First-principles data

formula	symmetry	functional	computed bandgap [eV]
Ca2Ir4ZnSi3	P-4m2	TPSS	0.00